Computed values

Formula  Symmetry  Functional  Result
YZrAg4  P4/mmm  DFT (r2SCAN)  Y 4d orbital occupancy per atom 2.3; occupied Y 4d band center relative to the Fermi level -2.28 eV; Zr 4d orbital occupancy per atom 3.2; occupied Zr 4d band center relative to the Fermi level -2.02 eV; Ag 4d orbital occupancy per atom 9.7; occupied Ag 4d band center relative to the Fermi level -5.31 eV
Ag1 Sr4  Fdd2  DFT (r2SCAN)  average Sr Bader charge 0.62 e; average Ag Bader charge -2.50 e
Au4 Ca2 Ge3 Sn1  P$\bar{4}$m2  DFT (r2SCAN)  ε$_{2}$ at 0.5 eV excluding the intraband (Drude) term 79; ε$_{2}$ at 0.75 eV excluding the intraband (Drude) term 37; ε$_{2}$ at 1 eV excluding the intraband (Drude) term 26; ε$_{2}$ at 1.25 eV excluding the intraband (Drude) term 19; ε$_{2}$ at 1.5 eV excluding the intraband (Drude) term 13; ε$_{2}$ at 2 eV excluding the intraband (Drude) term 9.3
Cs1 Lu1 O8 Se2  P$\bar{3}$  DFT (r2SCAN)  average QTAIM atomic volume of Cs 37.4 Å3; average QTAIM atomic volume of Lu 12.0 Å3; average QTAIM atomic volume of Se 8.5 Å3; average QTAIM atomic volume of O 18.2 Å3